Computed values

r²SCAN, at 300 K with vibrations gives Y2ScB4N (P63/mmc) a mean atomic volume at T = 300 K (r²SCAN, lattice vibrations included) of 12.07 A^3/atom.